{"formula": "a-InGaZnO4", "case": "O atom (bonded to 1 In, 1 Ga and 1 Zn; 3.04 Å from the defect) at an O vacancy holding one H (charge -1; as H on metal; the missing O was bonded to 2 In, 1 Ga and 1 Zn; nearest metals In at 1.6 Å, In at 2.0 Å, Zn at 2.2 Å, Ga at 3.3 Å and Ga at 3.4 Å)", "xc": "DFT (r2SCAN)", "remark": "such values missed their lab check; a learned potential made the glass; metals trap two of the electrons, and in HSE06 such forms are almost never as stable as charge +1", "¹⁷O quadrupolar coupling constant C_Q [MHz]": 4.12, "electric field gradient asymmetry parameter": 0.79}